With r²SCAN+rVV10 on rev-vdW-DF2 geometries, we obtain for an ordered monolayer of the thiol C11H22S (R-SH → RS* + ½ H2, R = undec-10-enyl) on bare (111)-oriented aluminum surface (grafting density 3.63 molecules/nm², 1 per simulation cell) (remark: not checked against measurements) a bare-substrate work function of 4.17 eV.
With optB88-vdW on rev-vdW-DF2 geometries, we obtain for an ordered monolayer of the thiol C6H6S (R-SH → RS* + ½ H2, R = phenyl) on pristine (110) face of RuAl (grafting density 3.99 molecules/nm², 2 per simulation cell) (remark: not checked against measurements; r2SCAN+rVV10's magnetism here may be an artefact; noisy by about 0.05 eV) a bare-substrate work function of 4.92 eV.